We ran ωB97X-D3(BJ) on the product complex of the gas-phase ligand exchange AlH(CH3)2 + Al(N(CH3)2)3 → Al(N(CH3)2)(CH3)2 + AlH(N(CH3)2)2 (in the singlet electronic state) and found that its Al-H internuclear distance for the bond formed in going from reactants to products is 1.59 Å and its MBO of the Al–H bond that forms in the reaction is 1.00.
When the pre-reaction complex of the gas-phase ligand exchange SiH2I2 + AlI3 → SiHI3 + AlHI2 (in the singlet electronic state) is calculated with ωB97X-D3(BJ), the Al-H internuclear distance for the bond formed in going from reactants to products is 3.40 Å and the MBO of the Al–H bond that forms in the reaction is 0.00.